Simulation summary

Formula; Symmetry; Theory; Result
ThMo6Se2S6; #148; r2SCAN; V/N 18.9 Å³/atom
RuVO4; #13; r2SCAN; "ρ 5.13 g/cm³; signed distance to the hull of all other phases (positive above) 376 meV per atom; cohesive energy 5.28 eV/atom"